First-principles data

- barium bismuth oxide (Ba5Bi5O13) [C2]: r²SCAN cell volume per atom 18.3 Å³ per atom
- C8H18N4O6 [P21/c]: r2SCAN+rVV10 effective electron mass in the a direction 1.8 m₀
- CmTlPo2 [R-3m]: r2SCAN+rVV10 ab-plane hole mass 0.34 m₀, hole eff. mass (c direction) 0.18 m₀
- intermetallic EuNi5In [R-3m]: r²SCAN width of the hyperbolic region 0.00 eV, ⟨ε_2^inter⟩ (800–2500 nm) 53
- potassium gallium oxide (K2Ga4O7) [P-31m]: r²SCAN m_e* in the ab plane 0.31 m₀, effective mass of electrons along the crystallographic c axis 0.37 m₀
- yttrium zinc germanide (Y2ZnGe2) [C2/m]: r²SCAN number of 4d electrons per yttrium atom in filled states 2.2, occupied Y 4d band centre relative to E_F -2.32 eV, number of 3d electrons per zinc atom in filled states 9.9, occupied Zn 3d band centre relative to E_F -7.80 eV, number of 4s electrons per germanium atom in filled states 1.4, occupied Ge 4s band centre relative to E_F -8.91 eV
- AsBOV [P4/nmm]: r²SCAN E_f -0.57 eV/atom
- Y2AgBi4 [P-4m2]: r2SCAN+rVV10 unscreened free-electron (Drude) plasma energy 4.96 eV, lowest principal unscreened plasma frequency 2.90 eV, energy of the lowest-lying plasmon 13.23 eV, solar absorptance at zero transmittance 40 %, luminous transmittance of a 10 nm thick film 29 %, width of the hyperbolic region 0.00 eV